First-principles data

| formula | symmetry | system | theory | remark | depth of the defect donor level from the conduction band edge (HSE06 hybrid functional) [eV] | distance of the deepest charge transition level from the closer band edge, calculated with HSE06 [eV] |
|---|---|---|---|---|---|---|
| Cd₃Te₂Se | Cc | Sb-for-Cd substitution | the study of a defect in HSE06 (with r2SCAN+rVV10's lattice and size correction) | - | 0.06 | 0.06 |
| AlHg₂AgS₄ | I-42m | H interstitial defect | a hydrogen-like model (on r2SCAN's band mass) | a hydrogen-like estimate | 0.01 | 0.01 |